Simulation summary

α-cristobalite SiO2(101) with 4.9 single silanols per nm², reaction O-SiMe3* + ZrCl4 → O-ZrCl3* + SiMe3Cl (inhibitor's displacement; following O-H* + SiMe3(NMe2) → O-SiMe3* + HNMe2; the grafted Si is bonded to one O of the surface), 1.63 nm² cell | RPBE//r²SCAN+rVV10 (remark: not checked against measurements) | binding energy before reaction (negative if bound) 0.56 eV | E_rxn (separated products vs. separated reactants) -0.04 eV | ΔE_rxn from the separated reactants to the adsorbed products, prior to desorption 0.70 eV | desorption energy E_des (gaseous product) -0.74 eV
H-terminated Si(001)-(2×1) except at the reaction site, reaction P(SiH3)3(g) → P(SiH3)2* + SiH3* (dissociative adsorption) at the two atoms of one dimer (bare Si and bare Si), 2.36 nm² surface cell | rev-vdW-DF2//r²SCAN+rVV10 (remark: not checked against measurements) | binding energy before reaction (negative if bound) -1.38 eV | energy of reaction, from isolated reactants to product -2.51 eV